DFT results

r²SCAN gives cleavage along a (111) plane doped with Cu at Co sites in CoSi2 (Fm-3m, cubic) (fluorite (C1) structure, 2.05 Cu atoms/nm², i.e. 1 per 4 primitive cells of the cleavage plane, no net charge in the cell, fracture between atomic planes separated by 1.53 Å, both surfaces terminated by Si) a decohesion stress at 0.25 Å opening without atomic relaxation of 26.2 GPa, a decohesion stress at 0.45 Å opening without atomic relaxation of 29.9 GPa, a decohesion stress at 0.65 Å opening without atomic relaxation of 27.6 GPa, a decohesion stress at 0.9 Å opening without atomic relaxation of 21.7 GPa, a decohesion stress at 1.4 Å opening without atomic relaxation of 7.79 GPa and a decohesion stress at 2.2 Å opening without atomic relaxation of 1.85 GPa.
r²SCAN predicts that mode I cleavage on (100) in CuPd (Pm-3m, cubic) (interlayer spacing 1.49 Å at the cut, Cu termination on one face and Pd on the other) has a decohesion stress at 0.15 Å opening without atomic relaxation of 11.1 GPa, a decohesion stress at 0.3 Å opening without atomic relaxation of 17.9 GPa, a decohesion stress at 0.45 Å opening without atomic relaxation of 21.7 GPa, a decohesion stress at 0.6 Å opening without atomic relaxation of 23.2 GPa, a decohesion stress at 0.65 Å opening without atomic relaxation of 23.4 GPa and a decohesion stress at 0.8 Å opening without atomic relaxation of 22.6 GPa.
r²SCAN gives cleavage along a (0001) plane doped with Pd at Ru sites in Ru (P6_3/mmc, hexagonal) (Pd areal density 3.95 nm⁻², i.e. 1 per 4 in-plane primitive cells, uncharged cell, interlayer spacing 2.13 Å at the cut) a decohesion stress at 0.25 Å opening without atomic relaxation of 29.9 GPa, a decohesion stress at 0.45 Å opening without atomic relaxation of 35.9 GPa, a decohesion stress at 0.53 Å opening without atomic relaxation of 36.2 GPa, a decohesion stress at 0.65 Å opening without atomic relaxation of 35.5 GPa, a decohesion stress at 0.9 Å opening without atomic relaxation of 31.1 GPa and a decohesion stress at 1.4 Å opening without atomic relaxation of 19.2 GPa.
r²SCAN gives mode I cleavage on (211) in AlFe (Pm-3m, cubic) (interlayer spacing 1.16 Å at the cut, mixed Fe/Al termination on both faces) (remark: a lower, probably false magnetic state was set aside) a decohesion stress at 0.15 Å opening without atomic relaxation of 20.1 GPa, a decohesion stress at 0.3 Å opening without atomic relaxation of 31.3 GPa, a decohesion stress at 0.45 Å opening without atomic relaxation of 36.9 GPa, a decohesion stress at 0.6 Å opening without atomic relaxation of 38.5 GPa, a decohesion stress at 0.8 Å opening without atomic relaxation of 36.8 GPa and a decohesion stress at 1.05 Å opening without atomic relaxation of 31.8 GPa.
r²SCAN gives cleavage through a sheet of Hf on Rh sites in the (111) plane of Rh (Fm-3m) (4.0 Hf per nm² or 1 per 4 primitive cells of the plane, neutral cell, cut between atomic planes 2.19 Å apart) (remark: r2SCAN probably overstates the clean faces' magnetism) a decohesion stress at 2.2 Å opening without atomic relaxation of 5.49 GPa.
r²SCAN gives mode I cleavage on (110) in AlP (F-43m, cubic) (interlayer spacing 1.94 Å at the cut, mixed Al/P termination on both faces) a decohesion stress at 1.05 Å opening without atomic relaxation of 17.3 GPa, a decohesion stress at 1.4 Å opening without atomic relaxation of 12.6 GPa, a decohesion stress at 1.9 Å opening without atomic relaxation of 6.60 GPa, a decohesion stress at 2.6 Å opening without atomic relaxation of 2.28 GPa and a decohesion stress at 3.6 Å opening without atomic relaxation of 0.51 GPa.
r²SCAN predicts that mode I cleavage on (0001) in B2Ti (P6/mmm, hexagonal) (AlB2 prototype, cleavage through the 1.61 Å interlayer gap, complementary Ti and B terminations) (remark: r2SCAN probably overstates the clean faces' magnetism) has a decohesion stress at 0.15 Å opening without atomic relaxation of 26.3 GPa, a decohesion stress at 0.3 Å opening without atomic relaxation of 42.0 GPa, a decohesion stress at 0.45 Å opening without atomic relaxation of 50.3 GPa, a decohesion stress at 0.6 Å opening without atomic relaxation of 53.4 GPa, a decohesion stress at 0.66 Å opening without atomic relaxation of 53.7 GPa and a decohesion stress at 0.8 Å opening without atomic relaxation of 52.7 GPa.
r²SCAN predicts that mode I cleavage on (111) in Pt3Ti (Pm-3m, cubic) (Cu₃Au-type, interplanar spacing 2.26 Å at the cut, Pt and Ti exposed on both fracture surfaces) has a decohesion stress at 1.05 Å opening without atomic relaxation of 21.3 GPa, a decohesion stress at 1.4 Å opening without atomic relaxation of 12.9 GPa, a decohesion stress at 1.9 Å opening without atomic relaxation of 5.57 GPa, a decohesion stress at 2.6 Å opening without atomic relaxation of 1.92 GPa and a decohesion stress at 3.6 Å opening without atomic relaxation of 0.41 GPa.